Computed values

hydroxylated m-HfO2(-111) termination (per nm²: 2.3 terminal OH, 2.3 μ-OH, 2.3 H2O), surface O atom (bonded to H and Hf, and to Al of the adsorbate; level with the adsorbate-free surface's top heavy atom) beside the adsorbed product of the step O-H* + AlMe2(OiPr) → O-AlMe(OiPr)* + CH4, coverage 0.76 per nm²
functional: r2SCAN on r2SCAN+rVV10 geometries
remark: the product may have lower forms
ground-state partial charge on O from Bader analysis: -1.45 e
Bader atomic charge q(O) in the core-hole final state, hole charge counted: -0.90 e